Computed values

bare Ru(0001), reaction SiH3(NiPr2) → SiH2(NiPr2)* + H* (SiH3(NiPr2) = (diisopropylamino)silane), 1.01 nm² cell | r2SCAN+rVV10 (remark: not checked against measurements; other bonds change too) | ΔE<sub>rxn</sub> (separated reactants → adsorbed products) -4.22 eV
self-trapped holes (a peroxide at charge +2) in amorphous In-Ga oxide (In:Ga = 3:1), on atoms within a few Å of an O site at the top of the valence band, originally bonded to In at 2.05 Å, In at 2.14 Å, In at 2.19 Å, Fermi level at the conduction band minimum, against the perfect film | HISS (remark: a learned potential made the glass; not checked against measurements, and a related check on crystals missed; one site in one model) | defect formation energy E^f[X^q] for q = +2 2.95 eV
vacuum-separated HfO<sub>2</sub> (111) slab containing 5 cation planes and constructed from the cubic structure (space group Fm-3m), in-plane lattice relaxed, with areas as cut, bare, held to its symmetry | PBEsol on r2SCAN+rVV10 geometries (remark: not checked against measurements) | energy of the parent bulk crystal relative to the bulk monoclinic (P21/c) phase 203.4 meV per cation
TaH* → Ta* + H* on Si-terminated TaSi<sub>2</sub>(10-12) | rev-vdW-DF2 | Ta-H bond length in the transition state (breaking bond) 2.72 angstrom | abs(ν<sub>imag</sub>) at the TS, rigid slab 305 1/cm | total net Bader charge of the adsorbed species in the TS geometry 0.00 e | ZPVE correction to the forward barrier height -0.04 eV
gas-phase reaction VI2 → VI + I | a collision-limit estimate on ωB97M-V//PBE0-D3(BJ) (remark: not checked against measurements; unsure, as CCSD(T) disagrees) | upper limit of log10 k∞ (k∞ in s⁻¹) at 200 °C -16.8 | upper limit of log10 k∞ (k∞ in s⁻¹) at 300 °C -11.0 | upper limit of log10 k∞ (k∞ in s⁻¹) at 400 °C -6.8
InAs (F-43m) with Se on 3.7% of the As sites (6.6×10²⁰ cm⁻³), periodic array of neutral dopants, at the undoped r2SCAN+rVV10 lattice, no spin-orbit coupling | r2SCAN meta-GGA (remark: the same calculation in HSE06 missed its lab check; the sampled k-points may miss some valleys) | E<sub>F</sub> − E<sub>VBM</sub> 1.460 eV | shift of the absorption edge to higher energy 1.436 eV | electron optical effective mass 0.242 m_0 | unscreened plasma energy ħω_p 1.94 eV
MgO (Fm-3m), Pt on Mg's site | r2SCAN with HSE06 band edges (remark: spin-orbit coupling matters here, and is left out; less sure for a partly filled d or f shell; the host's gap may be too narrow) | (-/2-) level relative to the valence band maximum 5.51 eV | (-/2-) level's depth below the conduction band minimum 1.03 eV
gas-phase reaction [Ge(NEtMe)2]2 → 2 Ge(NEtMe)2 | ωB97M-V//PBE0-D3(BJ) (remark: not checked against measurements) | dissociation enthalpy ΔH at 298 K 77.2 kJ mol⁻¹ | Gibbs free energy change of the reaction at 298 K and 1 bar 16 kJ mol⁻¹ | Gibbs free energy change of the reaction at 500 K and 1 bar -26 kJ mol⁻¹ | Gibbs free energy change of the reaction at 700 K and 1 bar -67 kJ mol⁻¹
4H-SiC (P63mc), F on C's site next to a vacancy of C, 4H polytype, charge 0, spin 1/2, on the quasi-cubic site of C and the quasi-cubic site of C, about C1 symmetry, nucleus: Si with 4 C at 1.88 to 1.92 Å, 3.11 Å from the atom with the most spin | r2SCAN on HSE06 geometries (remark: the isotropic part lacks core polarization) | isotropic ²⁹Si hyperfine parameter A<sub>iso</sub> -59.8 MHz | silicon-29 dipolar hyperfine coupling constant (A∥ − A<sub>iso</sub>)/2 -1.56 MHz
ZnInGaO<sub>4</sub> (R3m, no. 160), Er<sub>Zn</sub>, ordered model, charge +1, no free-carrier scattering, 1e20 defects/cm³ | PBEsol (partly with r2SCAN force constants) + T-matrix and Boltzmann transport (remark: the same calculation in r2SCAN missed its lab check on dopants that give free carriers; the real, disordered material conducts heat much less well) | average phonon-defect scattering rate at 0.5 THz due to the mass difference only 0.014 ns⁻¹ | average phonon-defect scattering rate at 1 THz due to the mass difference only 0.30 ns⁻¹ | average phonon-defect scattering rate at 1.5 THz due to the mass difference only 2.5 ns⁻¹ | average phonon-defect scattering rate at 2 THz due to the mass difference only 32 ns⁻¹ | average phonon-defect scattering rate at 3 THz due to the mass difference only 53 ns⁻¹ | average phonon-defect scattering rate at 4 THz due to the mass difference only 34 ns⁻¹
ordinary-density a-SiO<sub>2</sub> constructed with a bond-switching algorithm, one Kr atom, at one cell's bottleneck, in a ring of 8 Si and 8 O atoms, centred 2.04 Å from the nearest atom of the undisturbed glass, closest contact Kr to O 2.70 Å | rev-vdW-DF2 on r2SCAN+rVV10 geometries (remark: the same calculation in r2SCAN+rVV10 missed its lab check on average over such films; the glass is a bond-switching model) | E<sub>a</sub> for permeation (highest transition state on the easiest route through the glass vs. the free gas) 1.72 eV | bottleneck energy of the easiest diffusion path through the glass, relative to the most stable site 1.96 eV
Nb<sub>2</sub>O<sub>5</sub> glass, one Ne atom, at one cell's bottleneck, in a ring of 6 Nb and 6 O atoms, centred 2.04 Å from the nearest atom of the undisturbed glass, closest contact Ne to O 2.56 Å | transition-state theory on r2SCAN+rVV10 (remark: not checked against measurements; a learned potential made the glass; bonds of the glass change; uncertain by an order of magnitude or more; a real film may be far more permeable) | log_10 of the 25 °C dilute-gas permeability through that cell, expressed in mol s⁻¹ m⁻¹ Pa⁻¹ -17.0 | log_10 of the 200 °C dilute-gas permeability through that cell, expressed in mol s⁻¹ m⁻¹ Pa⁻¹ -15.8 | log_10 of the 400 °C dilute-gas permeability through that cell, expressed in mol s⁻¹ m⁻¹ Pa⁻¹ -15.2
dissociation of adsorbed N<sub>2</sub>H<sub>4</sub> into adsorbed NH<sub>2</sub>NH and H on Ir(211) | harmonic transition-state theory on r2SCAN+rVV10//rev-vdW-DF2 (remark: the same calculation in rev-vdW-DF2 missed its lab check on barriers) | log10 k<sub>f</sub>(200 °C) in s⁻¹ 7.4 | log10 k<sub>f</sub>(300 °C) in s⁻¹ 8.3 | log10 k<sub>f</sub>(400 °C) in s⁻¹ 9.0 | log10 of the reverse rate constant in s⁻¹ at 300 °C, per site at unit coverages 2.2 | common logarithm of the reaction probability per molecule striking the surface from the gas at 300 °C 0.0
SiFI* -> SiF* + I* on RhSi(011) with the MnP structure, Si-terminated, in the b < a < c setting | harmonic transition-state theory on RPBE//rev-vdW-DF2 | log10 k<sub>f</sub>(200 °C) in s⁻¹ 9.4 | log10 k<sub>f</sub>(300 °C) in s⁻¹ 10.0 | log10 k<sub>f</sub>(400 °C) in s⁻¹ 10.4 | log10 of the reverse rate constant in s⁻¹ at 300 °C, per site at unit coverages 10.4
gaseous BMe(NMe3), name: methyl(trimethylamine)boron | ωB97X-D3(BJ) | B–C distance (center to ligand) 1.592 angstrom | R_B–N 1.707 angstrom | bond angle ∠(C–B–N) 106 °
bare Mo(110) slab, C atom (in C2H6Al; bonded to 3 H and Al, and to Mo of the surface) of reacted AlMe2Cl (split into C2H6Al (on Mo) and Cl (on Mo)), coverage 0.89 per nm² | RPBE ΔSCF on r2SCAN+rVV10 geometries (remark: not checked against measurements; other products may be lower) | vacuum-referenced C 1s BE shift (adsorbate-free substrate's work function added) from the vapor-phase Me2AlCl value for C with bonds to 3 H and Al -1.99 eV
H<sub>2</sub>S adsorption complex on hydroxylated α-Al<sub>2</sub>O<sub>3</sub>(0001) (5.1 terminal OH/nm², 5.1 bridging OH/nm²), coverage 0.73 per nm², intact | r2SCAN+rVV10 | total Bader charge summed over the adsorbate atoms, net of nuclear charge 0.03 e | adsorption-induced vacuum level shift -0.19 eV
clean Si(100)-p(2×2) with buckled dimers, C atom (in C2H6N; bonded to 3 H and N; one of 2 alike) of reacted SiH(NMe2)3 (split into C4H13N2Si (on Si) and C2H6N (on Si)), coverage 0.85 per nm² | PBEsol ΔSCF on r2SCAN+rVV10 geometries (remark: its lab check passed, but had no case like this; other products may be lower) | C 1s BE (vs. E<sub>vac</sub> of the adsorbate-free surface, one-point calibration to experiment) 290.57 eV
adsorbate-free Rh(111) surface, ordered monolayer of the phosphonic acid C12H27O3P (R-PO(OH)2 → RPO3H* + ½ H2, R = dodecyl), 3.22 molecules per nm², 1 per cell | BEEF-vdW on rev-vdW-DF2 geometries (remark: this kind of calculation missed its lab check; such changes were mostly too negative) | coating-induced work function change -1.22 eV
clean Si(001)-2×1 with a single Ge atom at the nearest non-bonded equivalent surface site, reaction AsH3(g) → AsH2* + H* (dissociative adsorption) at the two atoms of one dimer (bare Si and bare Si), 2.36 nm² cell | HSE06-D3(BJ)//r2SCAN+rVV10 (remark: r2SCAN+rVV10 missed its lab check on barriers) | surface reaction barrier from the adsorbed reactant, E<sub>act</sub> 0.64 eV | TS energy vs. separated reactants -0.53 eV | reverse reaction barrier 2.05 eV
bare RuAl(110) surface, Cl atom (bonded to Nb, and to Ru of the surface; one of 4 alike) of intact adsorbed NbCl5, coverage 1.00 per nm² | r2SCAN on r2SCAN+rVV10 geometries (remark: at best metastable, as a reacted form is lower) | Q<sub>Bader</sub> of Cl (ground state) -0.52 e | net Bader charge of the core-ionized chlorine atom, core-hole charge included -0.03 e | number of electrons gained by the adsorbate on core-hole formation from Bader analysis, which overestimates the charge transfer 0.71
interstitial hydrogen in amorphous indium zinc oxide (In:Zn = 1:3), 153-atom sample no. 3 | HSE06 (relaxed in HSE06) + transition-state theory with r2SCAN prefactors (remark: a learned potential made the glass; the activation energy is too high, to judge by measurements) | log10 of the defect diffusion coefficient in cm²/s for charge state +1 at 100 °C -20.9 | log10 of the defect diffusion coefficient in cm²/s for charge state +1 at 200 °C -16.7 | log10 of the defect diffusion coefficient in cm²/s for charge state +1 at 300 °C -14.0 | log10 of the defect diffusion coefficient in cm²/s for charge state +1 at 400 °C -12.0
reaction Co(CH2CHCH2)* → Co* + CH2CHCH2* on Si-terminated CoSi2(111) precovered with 16.1 Si per nm², 1.12 nm² cell | RPBE//rev-vdW-DF2 (remark: this method puts whole depositions too far uphill) | ΔE<sub>r</sub> (each adsorbed species calculated separately) 0.47 eV
O-site F dopant in amorphous InGaZnO (In/Ga/Zn = 1/1/2), at an O site originally bonded to Zn at 1.94 Å, Zn at 2.00 Å, In at 2.12 Å, Ga at 2.14 Å, Fermi level at the conduction band minimum, against ½F2 and ½O2 | HSE06 (relaxed in HSE06) (remark: a learned potential made the glass; not checked against measurements; one site in one model; includes a lasting rearrangement of the glass) | defect formation energy E^f[X^q] for q = +1 -0.49 eV
monolayer In<sub>2</sub>Se<sub>3</sub> with the α-In<sub>2</sub>Se<sub>3</sub>-type structure, in a form with sixfold metals and the middle anion moved along a lattice vector, on the polar form's lattice | r2SCAN+rVV10 (remark: not checked against measurements) | energy relative to the polar phase 11.79 meV per 5-atom cell
isolated system of one neutral zinc atom and one neutral arsenic atom, lowest electronic state found, spin-unrestricted | scalar-relativistic r2SCAN | S² expectation value at an internuclear distance of 1.2 Å 0.75 | S² expectation value at an internuclear distance of 1.3 Å 0.75 | S² expectation value at an internuclear distance of 1.4 Å 0.75 | S² expectation value at an internuclear distance of 1.5 Å 0.76 | S² expectation value at an internuclear distance of 1.6 Å 0.76 | S² expectation value at an internuclear distance of 1.8 Å 0.76
isolated system of one neutral carbon atom and one neutral krypton atom, lowest electronic state found, spin-unrestricted | scalar-relativistic r2SCAN | net number of unpaired electrons at 1.5 Å 2 | net number of unpaired electrons at 1.6 Å 2 | net number of unpaired electrons at 1.8 Å 2 | net number of unpaired electrons at 2 Å 2 | net number of unpaired electrons at 2.2 Å 2 | net number of unpaired electrons at 2.4 Å 2
β-Ga<sub>2</sub>O<sub>3</sub>, K diffusing interstitially, path: the lowest for long-range travel along one line, charge +1 | GGA-PBEsol (remark: not checked against measurements) | activation barrier for hopping 0.29 eV
8-formula-unit anatase TiO<sub>2</sub> supercell with 4 Te substituted for Ti, one quasi-random cell, stress-free, space group P1, the ideal anatase cell's axes a ≤ b | DFT-LDA (remark: not checked against measurements; the anatase cell is partly reconstructed; functionals give different forms of the anatase cell) | unit cell parameter a 3.593 angstrom | lattice parameter b 3.875 angstrom | c-axis lattice constant 11.385 angstrom | formula unit volume V<sub>fu</sub> 39.16 Å3 | maximum angular distortion of the unit cell from 90° 7.9 °
OH adlayer on the N/Ti-terminated TiN(100) surface, 1.07 nm² cell | rev-vdW-DF2 | Φ(θ = 7.5 nm⁻²) 4.86 eV | average QTAIM (Bader) charge per adsorbate at 7.5 nm⁻² -0.52 e | Φ(θ = 9.3 nm⁻²) 4.97 eV | average QTAIM (Bader) charge per adsorbate at 9.3 nm⁻² -0.51 e | Φ(θ = 11.2 nm⁻²) 4.95 eV | average QTAIM (Bader) charge per adsorbate at 11.2 nm⁻² -0.50 e
5-layer stack of WS2 in AbA CaC BcB AbA BaB stacking, sites lettered from the bottom, anions in capitals | DFT-LDA (remark: not checked against measurements; the LDA lacks long-range dispersion) | layer-layer binding energy per vdW interface 12.24 meV/Å²
Sc substituting for Al at the metastable form of the coincidence interface of Al3Sc(111) with N-terminated wurtzite AlN(000-1), most stable site, one antisite atom per 1.16 nm², matched at 4:13 surface cells, rotated by 13.9°, AlN strained by 3.2% and 3.2% | r2SCAN meta-GGA (remark: an idealized interface, with no sites tried inside the AlN; the clean interface may be only metastable) | nearest-neighbor Sc-N distance from the antisite atom 2.09 angstrom | nearest-neighbor Sc-Al distance from the antisite atom 2.73 angstrom | Hirshfeld-partitioned magnetic moment of the antisite Sc 0.00 μ_B | volume of the Voronoi polyhedron around the Sc antisite atom 19.2 Å3